DFT results

r2SCAN run on HfZrSi (Fmmm) finished: reflectance at 450 nm = 48 %, reflectance at 550 nm = 49 %, reflectance at 633 nm = 51 %, reflectance at 650 nm = 51 %
r2SCAN run on WMn3Pt12 (P4/mmm, No. 123) finished: absolute value of the spin moment μ_S at the W site (SOC included) = 0.13 μB, absolute value of the spin moment μ_S at the Mn site (SOC included) = 4.10 μB, net spin moment with SOC = 14.30 μB per formula unit
r2SCAN run on ordered Rb1.5K0.5AgH3 (P-3m1, No. 164) finished: m*_DOS (electrons) = 2.0 mₑ, N_C (300 K) = 6.9e+19 cm^-3, energy offset of the second conduction band from the first = 1.10 eV, effective mass of a hole (m*_h) = 4.9 mₑ, density of states effective mass of holes = 10 mₑ, effective valence band density of states (300 K) = 8e+20 cm^-3
r2SCAN run on MgIr3(SO4)6 (R3, No. 146) finished: B = 67.1 GPa